DFT-PBE predicts that Ce2YLuO6 in Pm has a Ce-site bond length averaged over the 7 nearest neighbours of 2.463 Å.